Simulation summary

gaseous BBr2, name: boron dibromide | CCSD(T)//ωB97X-D3(BJ) | adiabatic ionization energy 7.12 eV
gaseous GaMe(NH2)2, name: diamido(methyl)gallium | B2GP-PLYP-D3(BJ)//ωB97X-D3(BJ) (remark: not checked against measurements) | adiabatic ionization energy 8.63 eV
gaseous TeCl(NEtMe), name: chloro(ethylmethylamido)tellurium | ωB97M-V//ωB97X-D3(BJ) (remark: not checked against measurements; the ion is at best metastable) | adiabatic ionization energy 7.76 eV
gaseous SiH(OiPr), name: hydrido(isopropoxo)silicon | ωB97M-V//ωB97X-D3(BJ) (remark: not checked against measurements) | adiabatic ionization energy 8.21 eV
gaseous ZrI, name: zirconium monoiodide | r²SCAN-D4//ωB97X-D3(BJ) (remark: not checked against measurements; a ground state's spin is unsure) | adiabatic ionization energy 6.55 eV | adiabatic electron affinity 1.00 eV
gaseous Se(NEtMe)(OH), name: (ethylmethylamido)(hydroxo)selenium | CCSD(T)//ωB97X-D3(BJ) (remark: not checked against measurements; the ion is at best metastable) | adiabatic ionization energy 7.74 eV
gaseous GaH2Cl, name: chlorodihydridogallium | r²SCAN-D4//ωB97X-D3(BJ) (remark: not checked against measurements) | adiabatic ionization energy 10.46 eV | vertical electron affinity 0.37 eV | adiabatic electron affinity 0.84 eV | anion vertical detachment energy 1.79 eV
gaseous CuCl(C2H4), name: chloro(ethylene)copper | PBE0-D3(BJ)//ωB97X-D3(BJ) (remark: not checked against measurements; the double hybrid and the other functionals disagree) | adiabatic ionization energy 9.34 eV
gaseous TiI4, name: titanium tetraiodide | ωB97M-V//ωB97X-D3(BJ) (remark: not checked against measurements) | adiabatic ionization energy 9.19 eV
gaseous AlCl2(NiPr2), name: dichloro(diisopropylamido)aluminium | r²SCAN-D4//ωB97X-D3(BJ) (remark: not checked against measurements) | adiabatic ionization energy 7.56 eV | adiabatic electron affinity 0.83 eV | anion vertical detachment energy 1.96 eV
gaseous Sn(CH2tBu)Cl3, name: trichloro(neopentyl)tin | PBE0-D3(BJ)//ωB97X-D3(BJ) (remark: not checked against measurements; the ion is at best metastable) | adiabatic ionization energy 9.47 eV
gaseous CrO(OH), name: hydroxooxochromium | B2GP-PLYP-D3(BJ)//ωB97X-D3(BJ) (remark: not checked against measurements; spin-contaminated) | adiabatic ionization energy 8.60 eV | vertical electron affinity 0.69 eV
gaseous WF5(NEt2), name: (diethylamido)pentafluorotungsten | r²SCAN-D4//ωB97X-D3(BJ) (remark: not checked against measurements; the ion is at best metastable) | adiabatic ionization energy 8.77 eV
gaseous CrO2Me2, name: dimethyldioxochromium | CCSD(T)//ωB97X-D3(BJ) (remark: not checked against measurements; a large triples correction; spin-contaminated) | adiabatic ionization energy (the cation is rearranged) 8.58 eV
gaseous SiH2(SiMe3), name: dihydrido(trimethylsilyl)silicon | CCSD(T)//ωB97X-D3(BJ) | adiabatic ionization energy 7.11 eV
gaseous Pt(CO)(OH2), name: aqua(carbonyl)platinum | ωB97M-V//ωB97X-D3(BJ) (remark: not checked against measurements) | adiabatic ionization energy 7.84 eV